Simulation summary

## Zn2CdTe3 (Cmc2_1)
DFT-PBEsol results
volume per atom: 29.8 Å³/atom

## Ti2Pt3 (Fmmm)
MACE-MPA-0 (machine-learned potential) results
volume per atom: 16.0 Å³/atom

## Hf3Pt2NiAl3 (P-62m), (10-10) surface, t_film = 12.2 Å
DFT-PBEsol results
surface energy per unit area: 2.28 J/m²

## NbRu6Al5 (C2/m)
DFT-PBEsol results
mean density of states in a window of roughly ±0.4 eV centred on EF: 0.653 states/eV per atom

## HgZn5S6 (P3m1), Cl_S defect (site 5 of 6), on 1 of 24 sublattice sites
DFT-PBEsol results
substitutional energy: 1.11 eV

## FrCrSe2 (R-3m), (11-20) surface, t_film = 7.7 Å
DFT-r2SCAN results
surface energy per unit area: 0.32 J/m²

## HgZn2S2Se (P3m1), Ag_Hg defect, on 1 of 4 sublattice sites
PET-OMat-S (machine-learned potential) results
substitutional energy: 0.43 eV

## ScAgZn2 (F-43m)
DFT-r2SCAN results
formation enthalpy: -0.27 eV atom⁻¹

## CuAsSe (Pnma), neutral Cu_i defect, 24-atom simulation cell, with respect to the elemental phases
DFT-r2SCAN results
E_form: 1.33 eV

## Sc2RhGa3 (P6_3/mmc)
DFT-r2SCAN results
a-axis length: 5.254 angstrom
c lattice constant: 8.342 angstrom
crystallographic density Dx: 6.693 g/cc
mean distance to the closest neighbouring atom: 2.707 angstrom
smallest interatomic separation: 2.589 angstrom

## MnCoPdNi (P42/mmc), Al substituting for Co, 1 in 8
DFT-r2SCAN results
substitutional energy: -1.67 eV

## Fe2Co2Ge (R-3m), (0001) surface, t_film = 4.1 Å
DFT-HSE06 results
remark: doubtful: it includes the strain energy of another functional's geometry
surface energy per unit area: 2.39 J/m²

## Ti2AlO5 (Cmcm), (001) surface, t_film = 19.3 Å
optPBE-vdW results
remark: doubtful: it includes the strain energy of another functional's geometry
surface energy per unit area: 1.56 J/m²

## ScAu8Ag2, (100) film, about 14 Å thick (on the ordered crystal's own axes), with Cu for the outermost Ag
vdW-DF-cx results
remark: doubtful
mean density of states in a window of roughly ±0.2 eV centred on EF: 0.282 states/eV per atom

## HfTaTe (P4/nmm)
r²SCAN+D3(BJ) results
a-axis length: 3.590 angstrom
c lattice constant: 10.58 angstrom
crystallographic density Dx: 11.87 g/cc
mean distance to the closest neighbouring atom: 2.905 angstrom
average distance from Te to its 5 nearest neighbors: 2.925 angstrom

## Mg3La3PdAu2 (P31m)
DFT-r2SCAN results
mean density of states in a window of roughly ±0.4 eV centred on EF: 0.798 states/eV per atom